First-principles data

Q: What does DFT (r2SCAN) give for NbGeAs (100) (space group P4/nmm) (7.1 Å film)?
A: The E_vac − E_F is 4.44 eV.